First-principles data

- short-circuited TiN(111)/Hf0.5Zr0.5O2(001)/TiN(111) capacitor with a polar Pca2_1 film and N-terminated electrodes, 6 cation planes thick, ordered alloy, rock-salt TiN strained to fit the film, abrupt single-domain model, polarization counted from cubic fluorite, at the interface that the polarization points toward: r2SCAN+rVV10 (remark: not checked against measurements; an electrode reconstructed; the film reconstructed here) areal density of contacts from the film's O to the electrode's Ti 1.3 per nm², shortest length of contacts from the film's O to the electrode's Ti 2.02 Å, mean length of contacts from the film's O to the electrode's Ti 2.02 Å, areal density of contacts from the film's Hf to the electrode's N 6.3 per nm², shortest length of contacts from the film's Hf to the electrode's N 2.24 Å, mean length of contacts from the film's Hf to the electrode's N 2.53 Å